Relaxed structures from a DFT study of the aqueous cleavage of the Al-N bond of [Al(OH)3-NH2]⁻ (a cluster model of AlN in an alkali) by HF; 3 further explicit waters

They can include metastable forms and fragments. Learned potentials proposed many of the starting structures.

The reactants' complex (1 Al, 1 F, 12 H, 1 N and 6 O atoms, charge -1, singlet), relaxed in B3LYP-D4 in a continuum of water:
21
pbc="F F F"
O 0.299 1.079 1.163
Al 0.82 0.389 -0.407
O 2.559 0.236 -0.767
O -0.419 -0.187 -1.564
N 0.896 2.265 -1.293
F -1.223 -2.496 1.372
O -2.514 -1.789 -0.838
O 0.799 -1.435 0.395
O -1.544 -0.218 2.716
H 0.193 2.038 1.212
H 2.977 -0.608 -0.556
H -0.736 0.45 -2.217
H 1.191 2.211 -2.273
H 0.003 2.767 -1.288
H -1.79 -1.193 -1.156
H -2.142 -2.126 0.014
H -1.508 -1.107 2.288
H -0.047 -1.868 0.793
H 1.501 -1.586 1.047
H -0.888 0.301 2.186
H 1.573 2.877 -0.828
